| compound | case | theory | remark | dopant or impurity segregation energy, bulk Cu substitutional site as zero (negative if trapped) [eV] |
|---|---|---|---|---|
| zinc impurity at the CSL Σ5 (210)[001] symmetric tilt boundary in fcc copper | Cu-site substitution at the site of greatest compression, GB area per solute 0.86 nm² | r²SCAN | this method missed its lab check | 0.02 |